Computed values

| crystal | symmetry | case | functional | spin-orbit-corrected transition energy of the lowest dipole-allowed exciton [eV] |
|---|---|---|---|---|
| rhombohedral Rb7Na3Er4(IO3)F21 | R3m | gap: G0W0 | derived from HSE06, and from the Bethe-Salpeter equation (on r²SCAN's bands, from G0W0's gap), with any spin-orbit correction | 5.76 |